First-principles data

Within SevenNet-l3i5 (machine-learned potential), Na substituting for Sn in Sn6SiO8 [I-4m2] (1 in 12) is found to have a substitutional energy of -0.5 eV.
Mn substituting for Cu in Ti4CuGaN2 [P-6m2] (1 in 4) was studied in DFT-r2SCAN, where its substitutional energy equals -0.1 eV.
Within r2SCAN+rVV10, substitutional molybdenum on the vanadium site in VRu2Si [No. 123] (1 out of 8) (remark: doubtful) is found to have a substitutional energy of 2.0 eV.
Substitutional fluorine on the oxygen site (site 2 of 4) in Cd2SnSi2O8 [No. 12] (1 out of 16) was studied in DFT-PBEsol, where its substitutional energy equals 1.0 eV.